Crystal, Symmetry, System, Method, Remark, Result
Ti3Mo3Ru7, R3m, "W substituting for Mo (next to 4 Mo and 12 Ru), 1 in 12", DFT (r2SCAN), -, substitution energy 0.09 eV
CaPtGa, "P-6m2, hexagonal", -, DFT (PBEsol), -, elastic Debye temperature 204.5 K
Ba4Sn11Ge, Imm2, -, DFT (r2SCAN), -, bulk modulus 39 GPa
Sb2SeTe2, "P2_1/m, monoclinic", "nanosheet, thickness 1 layer", PET-MAD-S 1.6+D3(BJ) (machine-learned potential), -, cleavage energy 0.33 J/m2
gadolinium nickelate, "Pnma, orthorhombic", "(100) surface, slab thickness = 5.5 Å", DFT (PBEsol), -, mean distance to the nearest neighbour 1.916 Å; distance between the film's outermost nuclei 4.587 Å; shortest distance between two atoms 1.814 Å
Ga4NAs2Sb, I-4, -, hybrid DFT (HSE06), -, calculated widest gap near the Fermi level 0.406 eV; calculated gap between filled and empty levels 0.406 eV
Ti6N5, "C2/m, monoclinic", -, DFT (PBEsol), -, energy of formation -1.86 eV/atom
SrHf2N3, "C2/m, monoclinic", "chlorine on the nitrogen site (4-fold site), 1 of 15 replaced", optB88-vdW, -, density of states within about 0.4 eV of the Fermi level 0.251 states/eV per atom
Mg4Sn3, "Immm, orthorhombic", "(100) surface, slab thickness = 8.1 Å", r²SCAN+SOC, doubtful: it includes the strain energy of another functional's geometry, surface energy 0.62 J/m2
Ga2SiS, "I-42d, tetragonal", "zinc on the gallium site, 1 of 20 replaced", DFT (r2SCAN), -, lattice constant a 5.541 Å; lattice constant c 11.20 Å; mean distance from the doped site to its 4 nearest neighbours 2.403 Å; change in volume per atom -0.172 %
Sr2Ir, -, "(110) surface slab, ca. 8 Å thick, outermost iridium exchanged for cobalt", DFT (PBEsol), -, mean distance to the nearest neighbour 3.072 Å; height between the outermost atoms 5.084 Å; distance from a replaced site to the nearest atom of the rest of the film 3.082 Å
A15 Mo3Ge, Pm-3n, "In substituting for Mo, 1 in 24", DFT (PBEsol), -, density of states within about 0.4 eV of the Fermi level 0.535 states/eV per atom
HfTi3C2As2, "P3m1, trigonal", "(11-20) surface, slab thickness = 4.8 Å", hybrid DFT (HSE06), -, calculated band gap 0.00 eV
Al5NAs4, "Cm, monoclinic", "neutral aluminum vacancy (site 5 of 5), calculated in a cell of 50 atoms", hybrid DFT (HSE06), -, calculated widest gap near the Fermi level 1.357 eV; calculated gap between filled and empty levels 0.000 eV
BaPd4Bi2, "P4_2/mnm, tetragonal", "neutral bismuth vacancy, calculated in a cell of 28 atoms", r²SCAN+SOC, -, density of states within about 0.4 eV of the Fermi level 0.540 states/eV per atom
Ga3AlPSb3, "Pmm2, orthorhombic", "neutral phosphorus vacancy, 32-atom cell, chemical potentials of the pure elements", DFT-LDA, doubtful: it includes the strain energy of another functional's geometry, defect formation energy 3.12 eV
Ca2CdSb2, Pnma, -, SevenNet-0 (machine-learned potential), -, energy of formation -0.82 eV/atom
RbKAuP, "Amm2, orthorhombic", "tin on the phosphorus site (4-fold site), 1 of 8 replaced", r²SCAN+D3(BJ)-ATM, -, net spin moment of the cell 1 μB; largest spin moment on one atom 0.164 μB
Ni5Ge, "Cmme, orthorhombic", "(110) surface, slab thickness = 8.1 Å", MACE-MPA-0 (machine-learned potential), -, surface energy 1.99 J/m2
Zr4Nb4Ni, I4/mmm, -, hybrid DFT (HSE06), -, volume 19.2 Å³/atom
Hf3ZrC2N2, "R3m, rhombohedral", "neutral hafnium vacancy (site 3 of 3), 32-atom cell, chemical potentials of the pure elements", PET-MAD-S 1.6 (machine-learned potential), -, defect formation energy 5.46 eV
Zr4ZnGa, I422, "neutral Zr interstitial, 24-atom cell, from the pure elements", PET-OMat-S (machine-learned potential), -, defect formation energy 3.36 eV
zinc metagermanate, "Pnma, orthorhombic", -, G0W0+BSE, -, refractive index at 589 nm with excitons 2.040
W3AgRh8, P1, close pair, PET-MAD-S 1.6 (machine-learned potential), -, interaction energy of the pair (negative for attraction) -0.041 eV
TaMoN2, "P-6m2, hexagonal", -, PET-OMAD-S (machine-learned potential), -, volume 10.2 Å³/atom
Fe5Co5PtNi, Imm2, "neutral Ni-on-Co antisite (site 3 of 5), 24-atom cell", DFT (r2SCAN), -, density of states within about 0.4 eV of the Fermi level 0.571 states/eV per atom; spin polarisation near the Fermi level -55.63 %; net spin moment of the cell 49.51 μB; largest spin moment on one atom 3.240 μB
US2O9, "P-1, triclinic", -, PBEsol+U, -, calculated widest gap near the Fermi level 3.672 eV; calculated gap between filled and empty levels 3.672 eV
Sr3CaAu2O4Cl2, Pm, -, DD-RSH-CAM, -, calculated band gap 5.37 eV
Y3Au7Ga4, "P-1, triclinic", "neutral gold vacancy (next to 6 Au, 2 Ga and 4 Y), calculated in a cell of 28 atoms", MS0, doubtful: a label or description may not fit the structure that was computed, density of states within about 0.4 eV of the Fermi level 0.430 states/eV per atom
MgZrRhZn, F-43m, -, DFT (PBEsol), -, volume 16.5 Å³/atom
K2NaGaH6, "Fm-3m, cubic", -, hybrid DFT (HSE06), -, energy of formation -0.16 eV/atom
Ir3Si2, "P-3m1, trigonal", "(11-20) surface, slab thickness = 6.0 Å", hybrid DFT (HSE06), -, calculated band gap 0.00 eV